At the HSE06 level, FeCuN (P4/nmm) (remark: doubtful) shows an elastic modulus C44 of 50.01 GPa, a ν (Hill average) of 0.302, a longitudinal acoustic velocity (polycrystalline average) of 5.872 km s⁻¹, a polycrystalline transverse sound velocity of 3.129 km s⁻¹ and a Debye temperature (elastic) of 470.1 K.
According to SCAN, Li3Tl (Fm-3m) (-0.5% biaxial strain in the (111) plane) has an electronic density of states near the Fermi level (within about 0.2 eV) of 0.359 states/eV per atom, an average v_F of 9.094 10⁵ m/s, a strain-induced change in total energy of 0.233 meV per atom and an avg. in-plane stress (+ = tension) of -0.347 GPa.
According to SevenNet-0 (machine-learned potential), Ba2ZrTaO6 (Fm-3m) has a Voigt–Reuss–Hill shear modulus of 73.06 GPa, a Hill Young's modulus E_H of 188.8 GPa, an elastic modulus C11 of 282.1 GPa, an elastic modulus C12 of 85.55 GPa, an elastic modulus C44 of 59.81 GPa and a ν (Hill average) of 0.292.
According to DD-RSH-CAM, CdAl2SeTe3 (P1) has a computed band gap of 2.75 eV.
According to PBEsol, MgRhAl (P-62m) has a compression modulus of 114 GPa.
At the r2SCAN+D3(BJ)-ATM level, CsScS2 (P6_3/mmc) shows a static relative permittivity of 13.4.
At the LDA level, GaAl3Sb3As (Pmm2) shows an enthalpy of formation of -0.18 eV/atom.
According to r2SCAN+D4, SrCaNCl (P6_3mc) (remark: doubtful) has a directional harmonic mean hole mass ⟨1/m_h*⟩⁻¹ of 3.195 m_0.
According to PBEsol+D3(BJ), SrLiAs (P6_3/mmc) has an elastic modulus C13 of 27.06 GPa, an elastic modulus C33 of 68.05 GPa, an elastic modulus C44 of 44.29 GPa, a ν (Hill average) of 0.169, a longitudinal acoustic velocity (polycrystalline average) of 4.885 km s⁻¹ and a polycrystalline transverse sound velocity of 3.082 km s⁻¹.
According to PBEsol, Ba3P2O2Se6 (P-3m1) has a cell volume per atom of 26.7 Å^3/atom.
At the optB88-vdW level, TlIn4Cl2Br3 (C2/m) (remark: doubtful) shows a directional harmonic mean hole mass ⟨1/m_h*⟩⁻¹ of 0.359 m_0.
At the HSE06 level, V6AlSb (Pm-3) shows a computed band gap of 0.00 eV.
According to r2SCAN, TaVMoRu (F-43m) has a total EPC strength λ of 0.232 and an electron mean free path (EMFP) at 300 K of 15.49 nm.
According to r2SCAN+D3(BJ), Zr2SSeTe2 (P3m1) has a cell volume per atom of 27.4 Å^3/atom.
According to MS0, Ga7Al (P-6m2) (remark: doubtful: it includes the strain energy of another functional's geometry) has an enthalpy of formation of 0.04 eV/atom.
According to optB88-vdW, normal spinel MgAl2O4 (+1% uniaxial strain along [110]) has a computed lowest direct bandgap of 5.454 eV.
At the HSE06 level, LaAuAl (C2/m) shows a computed band gap of 0.00 eV.
According to HSE06, Al3P2N (P-4m2) has a m_e* of 0.34 m_0.
At the HSE06 level, LaAuGa6 (P4/mmm) (at 20 GPa) shows a computed band gap of 0.00 eV.
At the mBEEF level, Pt3Al (R-3m) shows a cell volume per atom of 14.1 Å^3/atom.
At the HSE06 level, Ti2TaAl3 (Cmmm) shows an electronic density of states near the Fermi level (within about 0.2 eV) of 0.480 states/eV per atom, a Voigt–Reuss–Hill shear modulus of 87.64 GPa, a Hill Young's modulus E_H of 216.5 GPa, a ν (Hill average) of 0.235, a longitudinal acoustic velocity (polycrystalline average) of 6.424 km s⁻¹ and a polycrystalline transverse sound velocity of 3.780 km s⁻¹.
According to r2SCAN+D3(BJ), GaBNAs (P-6m2) (-1% biaxial strain in the (0001) plane) has a unit-cell edge length a of 3.243 angstrom, a lattice parameter c of 6.923 angstrom, a ρ of 4.463 g/cc, an average nearest-neighbor distance ⟨d_NN⟩ of 1.872 angstrom, a smallest first-neighbour distance of boron of 1.872 angstrom and a distance from B to its farthest first-shell neighbor of 1.872 angstrom.
At the MACE-MPA-0 (machine-learned potential) level, Cd2Ga2O5 (R3m) shows a compression modulus of 128 GPa.
According to PET-OMat-S (machine-learned potential), Ca6AgAuIn4 (I4/mmm) (remark: doubtful: it relaxed to a cell whose proportions differ from the given one's by over 8%) has a polycrystalline transverse sound velocity of 1.933 km s⁻¹ and a Debye temperature (elastic) of 213.0 K.
According to rVV10, Tl4H4Te3Se (P1) (remark: doubtful: it relaxed to a cell whose proportions differ from the given one's by over 8%) has a cell volume per atom of 29.0 Å^3/atom.
According to SOGGA11-X, Pb5GeSe6 (C2/m) has a computed lowest direct bandgap of 2.201 eV.
According to PBEsol, Pd3In (Pm-3m) (+2% uniaxial strain along [001]) has a lowest zone-center optical phonon frequency (negative if imaginary) of 118.8 cm⁻¹.
According to PET-MAD-S 1.6 (machine-learned potential), ScAuPb (F-43m) has a cell volume per atom of 23.8 Å^3/atom.
According to PBEsol, ZnTe (+2.4% uniaxial strain along [001]) has a strain-induced change in total energy of 1.922 meV per atom and a uniaxial normal stress (compression negative) of 1.077 GPa.
At the PET-MAD-S 1.6 (machine-learned potential) level, NaBrCl2 (R-3m) (remark: doubtful: it relaxed to a cell whose proportions differ from the given one's by over 8%) shows a cell volume per atom of 26.5 Å^3/atom.
At the HSE06 level, In4NSb3 (R3m) shows an enthalpy of formation of 0.16 eV/atom.
According to r2SCAN, KTl2InBr4 (P2/m) (remark: doubtful) has a directional harmonic mean hole mass ⟨1/m_h*⟩⁻¹ of 0.373 m_0.